With DFT (PBEsol), we obtain for the titanium monoselenide (100) surface [Pnma, no. 62] (12.8 Å thin film) (remark: doubtful: the cells may differ in a second way, such as a distortion that only some of them made, so their differences needn't come from the stated change) a surface energy σ of 1.75 J/m².
Calculations on the (100) surface of Ni2B [I4/mcm] (4.9 Å film) with WC (remark: doubtful: it includes the strain energy of another functional's geometry) yield a surface energy σ of 2.95 J/m².
With DFT (PBEsol), we obtain for the InAlS₃ (112̄0) surface [R3c, no. 161] (12.7 Å thin film) (remark: doubtful: it includes the strain energy of another functional's geometry) a surface energy σ of 0.57 J/m².
With PET-OMat-S (machine-learned potential), we obtain for the IrPd₂NiGe₂ (100) surface [P4/nmm, no. 129] (3.7 Å thin film) a surface energy σ of 1.31 J/m².